Compound & Case & Method & Remark & Result \\
\hline
amorphous In-Ga-Zn-O (In:Ga:Zn = 2:2:1) & O atom (bonded to 1 In, 1 Ga and 2 Zn; 3.65 Å from the defect) at interstitial H (charge +1; as a hydroxyl; nearest metals Zn at 2.5 Å, Zn at 2.7 Å, Ga at 2.8 Å, In at 2.8 Å and In at 2.9 Å) & LAK on r2SCAN geometries & such values missed their lab check; a learned potential made the glass & NQCC C_Q for ¹⁷O 1.88 MHz \\
Ta adatom on Ti(0001) & without surface reaction & r2SCAN+rVV10 & this method missed its lab check; the slab's magnetism may be an artefact & adatom binding energy E$_b$, free-atom reference (positive = bound) 5.95 eV \\
amorphous SiO2 with 4.1 OH per nm² & band of the rock of CH3 bonded to Si (the highest in wavenumber of 3 such; 2 modes per cell) at the reacting site after the step O-H* + SiMe3Cl → O-SiMe2Cl* + CH4, 1.5 nm² cell & r2SCAN+rVV10 & such values missed their lab check in r2SCAN+rVV10; one small patch, and a learned potential made the glass; the product may have lower forms & ω$_{harm}$ (lowest mode of the band) 837 cm^-1; highest harmonic normal-mode frequency within the band 870 cm^-1; harmonic vibrational frequency for an electric field normal to the surface 848 cm^-1; harmonic wavenumber for an electric field parallel to the surface 842 cm^-1 \\
isolated system of one neutral lithium atom and one neutral krypton atom & lowest electronic state found, relative to the separated-atom limit & scalar-relativistic Hartree-Fock & not checked against measurements & energy relative to the separated atoms at R = 1.4 Å 8.651 eV; energy relative to the separated atoms at R = 1.5 Å 6.014 eV; energy relative to the separated atoms at R = 1.6 Å 4.183 eV; energy relative to the separated atoms at R = 1.8 Å 2.058 eV; energy relative to the separated atoms at R = 2 Å 1.069 eV; energy relative to the separated atoms at R = 2.2 Å 0.616 eV \\